Simulation summary

CoSc$_{4}$ in I4/m was studied in HSE06 hybrid DFT, where its computed band gap equals 0.00 eV.
a NbRbS$_{3}$(010) slab in Cmc2$_{1}$ (thickness t = 18.2 Å) was studied in GGA-PBEsol, where its computed band gap equals 0.00 eV.